Calculations on V<sub>2</sub>MoSe<sub>4</sub>S<sub>2</sub> (P3m1) with r2SCAN+SOC yield a magnetic anisotropy constant of -0.82 MJ/m³ and a magnetic anisotropy energy of -0.47 meV per magnetic atom.
With r2SCAN+U, we obtain for Ba3Er2Cu2PtO10 (C2/m) a mean spins with what they induce (Cu) of 1 μB.
With r2SCAN+rVV10, we obtain for C<sub>14</sub>H<sub>15</sub>ClN<sub>2</sub>O<sub>2</sub>S (P-1) a distance to the next valence band of 0.07 eV.
Calculations on Mg<sub>2</sub>ZnBi<sub>2</sub> (Ibam) with r2SCAN+rVV10 yield a formation energy of -0.15 eV per atom.
With r2SCAN meta-GGA, we obtain for the 121Sb Mössbauer spectrum of SbP<sub>5</sub>O<sub>14</sub> (Pnma) an isomer shift against InSb (Sb) of -12.78 mm/s, a quadrupole coupling (Sb) of -2.24 mm/s, a field gradient Vzz (Sb) of 5.10 ×10²¹ V/m² and a field gradient's asymmetry (Sb) of 0.29.
Calculations on TiTa<sub>2</sub>Al (P4/mmm) with r2SCAN meta-GGA yield an absorption of a small sphere in water (400 to 700 nm) of 12 μm²/μm³ and an absorption of a small sphere in water (700 to 1350 nm) of 4.0 μm²/μm³.
Calculations on MgHfPd<sub>2</sub>Ga<sub>2</sub> (P-3m1) with r2SCAN meta-GGA yield a reflectance (450 nm) of 47 %, a reflectance (550 nm) of 43 %, a reflectance (633 nm) of 54 % and a reflectance (650 nm) of 55 %.
With r2SCAN meta-GGA, we obtain for Sc<sub>2</sub>ZrCuO (P4/mmm) a volume of 16.3 Å³ per atom.
Calculations on LaZn2Si2 (I4/mmm) with r2SCAN meta-GGA yield a quadrupole coupling size (Zn) of 7.98 MHz, a highest NQR line (Zn) of 2.40 MHz, a field gradient Vzz (Si) of 3.29 ×10²¹ V/m² and a field gradient's asymmetry (Si) of 0.00.
Calculations on C<sub>8</sub>H<sub>6</sub>BCl<sub>2</sub>N (P-1) with r2SCAN+rVV10 yield an electron density of states mass of 8.5 m_e, an effective density of conduction states at 300 K of 6.3e+20 per cm³, a distance to the next conduction band of 0.01 eV, a hole mass of 10 m_e, a hole density of states mass of 7.7 m_e and an effective density of valence states at 300 K of 5.3e+20 per cm³.
With r2SCAN meta-GGA, we obtain for Ti2Zn2Al7 (C2/m) an interband ε2 (3 eV) of 19 and an interband ε2 (5 eV) of 10.
With r2SCAN+rVV10, we obtain for C<sub>17</sub>H<sub>18</sub>BrO<sub>2</sub>P (P-1) an electron mass (at 18° from [111]) of 2.9 m_e, an electron mass (at 4° from [1−10]) of 5.4 m_e and an electron mass (at 22° from [110]) of 6.6 m_e.
Calculations on La<sub>2</sub>Pd<sub>4</sub>Ga<sub>3</sub>Sn (P-4m2) with r2SCAN meta-GGA yield an electrons per atom (filled shells, La 5d) of 2.0, a band centre from the Fermi level (filled shells, La 5d) of -2.46 eV, an electrons per atom (filled shells, La 4f) of 0.2, a band centre from the Fermi level (filled shells, La 4f) of -1.84 eV, an electrons per atom (filled shells, Pd 4d) of 9.3 and a band centre from the Fermi level (filled shells, Pd 4d) of -3.45 eV.
With r2SCAN+rVV10, we obtain for BaPd<sub>2</sub>SnSe<sub>4</sub> (I-42m) a formation energy of -0.84 eV per atom.
With r2SCAN+U+rVV10, we obtain for K2MnCrCl6 (I4/m) a nearest neighbours (Cr–Cl) of 2.40 Å, a nearest neighbours (Mn–Cl) of 2.49 Å and a nearest neighbours (K–Cl) of 3.20 Å.
With r2SCAN+rVV10, we obtain for LaBiSe3 (P21/m) a field gradient Vzz (La) of -6.50 ×10²¹ V/m², a field gradient's asymmetry (La) of 0.96, a quadrupole coupling size (La) of 32.4 MHz, a highest NQR line (La) of 6.25 MHz, a field gradient Vzz (Bi) of -11.7 ×10²¹ V/m² and a field gradient's asymmetry (Bi) of 0.01.